Computed values

## intermetallic Pt2PdAl (Fmmm, #69), (111)-oriented surface, Pd-terminated, with PtAl beneath
DFT-r2SCAN results
Pd surface-atom displacement along the outward normal, referenced to the slab center: -0.04 Å

## Hf2ZrPt4Sb4 (hafnium zirconium platinum antimonide) (I-42m, #121), substitutional Sn on the Sb site (SnSb), site 4e at 0 0 0.27, in the growth that favours it most
r2SCAN with HSE06 band edges results
defect formation energy at the valence band maximum (q = 0): 0.90 eV
defect formation energy at the valence band maximum (q = -1): 0.92 eV

## Sm3Au3Bi4 (I-43d), Sm on Au's site
r2SCAN+rVV10 with HSE06 band edges results
full width at half maximum of the emission band at room temperature for electron capture at charge +2: 0.17 eV

## Ru2MnGe (Fm-3m), (100) surface, ending in 2 Ru over MnGe and, on the other side, ending in MnGe over 2 Ru
DFT-r2SCAN results
mean surface energy γ: 2.59 J/m2
average of the principal surface stresses (mean of both faces, tension positive): 1.9 N/m

## AgZnNiF6 (silver zinc nickel fluoride) (C2/c, #15), (011)-oriented surface, F-terminated, with 2 F beneath, from the bulk band edges
DFT-HSE06 results
CBM depth below vacuum: 6.59 eV

## MgB₂C₂ (Cmce), samarium substitutional on magnesium, on the 8f position with (x, y, z) = (0, 0.22, 0.49)
r2SCAN with HSE06 band edges results
non-4f unpaired-electron count for net charge +1: 0.00
non-4f unpaired-electron count for net charge 0: 1

## PZO (Cm, #8), (010)-oriented surface, Pb2O2-terminated, with O beneath and, on the other side, O-terminated, with O and 2 Zr beneath
DFT-r2SCAN results
mean surface energy γ: 0.78 J/m2
average of the principal surface stresses (mean of both faces, tension positive): 2.0 N/m

## monoclinic zirconium dioxide, F–Nb defect pair (FO–NbZr)
PBE0 results
(2+/+) thermodynamic transition level above the valence band edge: 3.86 eV
(+/0) thermodynamic transition level above the valence band edge: 4.47 eV

## Ba2YAlSe5 (barium yttrium aluminum selenide) (P-1, #2), vacant Ba site (VBa), site 2i at 0.13 0.48 0.29
DD-RSH-CAM results
(3+/2+) thermodynamic transition level above the valence band edge: 0.25 eV
(3+/2+) thermodynamic transition level below the conduction band edge: 2.78 eV
(0/2-) thermodynamic transition level above the valence band edge: 1.01 eV
(0/2-) thermodynamic transition level below the conduction band edge: 2.03 eV

## Ti0.5Sn0.5S2 (Fd-3m), random alloy
DFT-r2SCAN results
mean nearest-neighbor Ti–S bond distance: 2.46 Å
mean nearest-neighbor Sn–S bond distance: 2.56 Å

## ordered Hf0.5Zr0.5O2 (Pc, #7), Al–La defect pair (AlHf–LaHf), an ordered alloy
DFT-HSE06 results
remark: the host may rearrange around Al_Hf–La_Hf(+1); the host may rearrange around Al_Hf–La_Hf(0)
(+/0) thermodynamic transition level above the valence band edge: 0.46 eV
donor ionization energy (+/0): 5.13 eV

## lithium hexatitanate (C2/m, #12), (20-1)-oriented surface, terminated by Li (out of LiO), with O, O (out of LiO) and Ti beneath, from the bulk band edges
DFT-r2SCAN results
CBM depth below vacuum: 2.76 eV

## C10H18MnN2O8 (P21/c, #14), (010)-oriented surface, terminated by 2 H (out of 3 H), with CH (out of CH2O), H, HN, CH, HO (out of CH2O), CO, H (out of 3 H) and CO2 beneath, from the bulk band edges
DFT-HSE06 results
CBM depth below vacuum: 0.93 eV

## NaPrTe2 (sodium praseodymium telluride) (Fd-3m, #227), substitutional I on the Te site (ITe)
DFT-HSE06 results
remark: 4f levels left out
(+/0) thermodynamic transition level above the valence band edge: 1.60 eV
donor ionization energy (+/0): 0.02 eV

## Cs2LiVO4 (Cmc21), (041) surface, ending in Cs over O, CsLi, 2 O, Li and V, from the bulk band edges
DFT-HSE06 results
ionisation energy: 5.11 eV

## Mg2CdO3 (magnesium cadmium oxide) (P-3m1, #164), substitutional N on the O site (NO), site 2d at 1/3 2/3 0.81, in the growth that favours it most
r2SCAN with HSE06 band edges results
defect formation energy at mid-gap: 3.70 eV

## intermetallic Cs2PdBi2 (Cmcm, #63), (010)-oriented surface, Cs-terminated, with Cs and 2 Bi beneath
r2SCAN+rVV10 results
surface formation energy: 0.24 J/m2

## 15R-zinc sulphide, Zn on the S site (ZnS), site 3a at 0 0 0.32
r2SCAN with HSE06 band edges results
remark: further charges may be stable
no-phonon line energy for electron trapping by the defect in charge state +2: 1.74 eV
E_rel (e⁻ capture at q = +2): 0.67 eV
mean phonon energy ħω for electron capture at q = +2: 19 meV
Huang–Rhys factor (lower bound) for electron capture in the +2 charge state: 35.6
classical barrier for nonradiative electron capture in the +2 charge state: 0.43 eV
emission maximum assuming radiative electron capture by a center of charge +2: 1.07 eV

## CuAuF5 (copper gold fluoride) (P-1, #2), (011)-oriented surface, F-terminated, with F and CuAuF beneath
DFT-r2SCAN results
atom-projected moment m of the Cu atoms closest to the surface: 0.73 μB

## (TaxNb1−x)2C (x = 0.238) (P-3m1, #164), substitutionally disordered alloy
DFT-r2SCAN results
mean nearest-neighbor Ta–C bond distance: 2.19 Å
mean nearest-neighbor Nb–C bond distance: 2.20 Å

## cadmium telluride, substitutional In on the Cd site (InCd)
DFT-HSE06 results
total spin moment for q = +1: 0 μB

## HgCd3Se4 (Pmn21), Se on Hg's site
r2SCAN+rVV10 with HSE06 band edges results
number of unpaired electrons (q = +2): 0.00
number of unpaired electrons (q = +1): 1
number of unpaired electrons (q = 0): 0.00

## Cd3BeS4 (cadmium beryllium sulfide) (I-42m, #121), substitutional Li on the Cd site (LiCd), site 2a at 0 0 0, in the growth that favours it most
r2SCAN with HSE06 band edges results
defect formation energy at mid-gap: 0.15 eV

## BiZn2O2(PO4) (Pnma, #62), Zn diffusion via vacancies, ion charge: 2, path: the easiest that leads in all three directions
r2SCAN on a learned potential's paths results
energy barrier for 3D migration: 2.65 eV